crystal & symmetry & case & method & remark & result \\
\hline
β-Ga2O3 & - & oxygen-site arsenic (As_O), oxygen site having 3 gallium neighbours, mean distance 1.91 Å, excess of spin-up over spin-down worth 0 μB at charge +3 and 1 μB at charge +2, charge +3 relaxed to a metastable form & HISS & it has rearranged away from the named sites; one charge is never the lowest (negative U); the host also self-traps holes; such values missed their lab check & vertical emission energy if radiative (hole capture at charge +2) 0.96 eV; vertical photoionization energy (hole release from charge +3) 5.24 eV \\
baddeleyite-type HfO2 & - & hafnium-site vanadium, net magnetization 0 μB (q = +1), 1 μB (q = 0) & DFT-HSE06 & the host also self-traps holes; such energies were too low in their lab check & vertical emission energy if radiative (hole capture at charge 0) 0.59 eV; vertical photoionization energy (hole release from charge +1) 2.81 eV \\
β-Si3N4 & P6_3/m & vacancy–silicon complex (V_N–Si_N), N sites: CN = 3 to Si, d_avg = 1.73 Å, and CN = 3 to Si, d_avg = 1.74 Å, M = 1 μB (q = +3), 0 μB (q = +2) & HISS & the pair isn't bound at some charges; such values missed their lab check & vertical emission energy if radiative (electron capture at charge +3) 5.33 eV; vertical photoionization energy (hole release from charge +3) 1.29 eV \\
diamond cubic Si & Fd-3m & tantalum interstitial defect (Ta_i), net magnetization 3 μB (q = +2), 2 μB (q = +1) & DD-r²SCAN & the spin is unsure; such values missed their lab check & vertical emission energy if radiative (electron capture at charge +2) 0.83 eV; vertical photoionization energy (electron release from charge +1) 0.98 eV; vertical emission energy if radiative (hole capture at charge +1) 0.17 eV; vertical photoionization energy (hole release from charge +2) 0.32 eV \\
hexagonal GaN & - & titanium interstitial defect (Ti_i), net magnetization 0 μB (q = +4), 1 μB (q = +3) & HISS & an unsure charge correction; such values missed their lab check & vertical emission energy if radiative (electron capture at charge +4) 2.49 eV; vertical photoionization energy (electron release from charge +3) 4.06 eV; vertical photoionization energy (hole release from charge +4) 1.57 eV \\
monoclinic ZrO2 & P21/c & Mo on Zr's site, net spin 1 μB at charge +1 and 2 μB at charge 0 & DFT-r2SCAN & such energies were too low in their lab check & vertical emission energy if radiative (electron capture at charge +1) 1.11 eV; vertical photoionization energy (electron release from charge 0) 2.92 eV \\
4H-SiC & P63mc & vacancy of Si, on the hexagonal site of Si, net spin 2 μB at charge 0 and 3 μB at charge -1, in a metastable form at charge 0 & DFT-r2SCAN & may be a broken-symmetry spin state; such energies were too low in their lab check & vertical emission energy if radiative (electron capture at charge 0) 1.54 eV; vertical photoionization energy (electron release from charge -1) 1.98 eV; vertical emission energy if radiative (hole capture at charge -1) 0.63 eV; vertical photoionization energy (hole release from charge 0) 1.06 eV \\
zinc blende GaAs & - & gallium-site phosphorus (P_Ga), net magnetization 0 μB (q = +2), 1 μB (q = +1) & HISS & such values missed their lab check & vertical emission energy if radiative (electron capture at charge +2) 0.56 eV; vertical photoionization energy (electron release from charge +1) 1.00 eV; vertical emission energy if radiative (hole capture at charge +1) 0.72 eV; vertical photoionization energy (hole release from charge +2) 1.15 eV \\
α-quartz SiO2 & P3221 & interstitial Au, net spin 1 μB at charge 0 and 0 μB at charge -1, in a metastable form at charge 0 & DFT-r2SCAN & one charge is never the lowest (negative U); such energies were too low in their lab check & vertical emission energy if radiative (electron capture at charge 0) 3.29 eV; vertical photoionization energy (electron release from charge -1) 5.11 eV; vertical emission energy if radiative (hole capture at charge -1) 1.50 eV; vertical photoionization energy (hole release from charge 0) 3.32 eV \\
hexagonal La2O3 & P-3m1 & lanthanum-site manganese (Mn_La), total magnetization (μB): 3 for q = +1, 4 for q = 0, metastable minimum for q = +1 & DFT-r2SCAN & one charge is never the lowest (negative U); may be a broken-symmetry spin state; such energies were too low in their lab check & vertical emission energy if radiative (electron capture at charge +1) 1.50 eV \\
Ge-I & - & silver substitutional (Ag_Ge), net magnetization 2 μB (q = -1), 1 μB (q = -2) & HISS & the spin is unsure; such values missed their lab check & vertical emission energy if radiative (electron capture at charge -1) 0.28 eV; vertical photoionization energy (electron release from charge -2) 0.49 eV; vertical emission energy if radiative (hole capture at charge -2) 0.58 eV; vertical photoionization energy (hole release from charge -1) 0.78 eV \\
monoclinic ZnGaInO4 & P2/m & oxygen-site sulfur (S_O), ordered cation arrangement, at the O site with 1 Ga and 3 In nearest neighbours, mean distance 2.15 Å, net magnetization 1 μB in charge state +5 and 0 μB in charge state +4, metastable structure in charge state +4 & DD-r²SCAN & it has rearranged away from the named sites; one charge is never the lowest (negative U); an unsure charge correction; such values missed their lab check & vertical emission energy if radiative (electron capture at charge +5) 1.53 eV; vertical photoionization energy (hole release from charge +5) 2.55 eV \\
HfZrO4 & Pc & Cu on Hf's site, net spin 3 μB at charge +2 and 4 μB at charge +1, in a metastable form at charge +2 & DFT-HSE06 & the same atoms are lower as another defect; may be a broken-symmetry spin state; one charge is never the lowest (negative U); the spin is unsure; such energies were too low in their lab check & vertical emission energy if radiative (electron capture at charge +2) 4.27 eV \\
cubic In2O3 & - & native oxygen interstitial (O_i), net magnetization 1 μB (q = +1), 0 μB (q = 0) & HISS & such values missed their lab check & vertical emission energy if radiative (electron capture at charge +1) 0.41 eV; vertical photoionization energy (electron release from charge 0) 3.52 eV \\
α-Al2O3 & R-3c & Os on Al's site, net spin 2 μB at charge +1 and 1 μB at charge 0 & DFT-HSE06 & such energies were too low in their lab check & vertical emission energy if radiative (electron capture at charge +1) 3.55 eV; vertical photoionization energy (electron release from charge 0) 5.64 eV; vertical emission energy if radiative (hole capture at charge 0) 2.48 eV; vertical photoionization energy (hole release from charge +1) 4.57 eV \\
wurtzite AlN & P63mc & Be on Al's site next to a vacancy of Al, net spin 1 μB at charge -1 and 0 μB at charge -2 & DFT-HSE06 & the spin is unsure; may be a broken-symmetry spin state; the pair isn't bound at some charges; such energies were too low in their lab check & vertical emission energy if radiative (electron capture at charge -1) 2.69 eV; vertical photoionization energy (electron release from charge -2) 3.95 eV; vertical emission energy if radiative (hole capture at charge -2) 1.64 eV; vertical photoionization energy (hole release from charge -1) 2.90 eV \\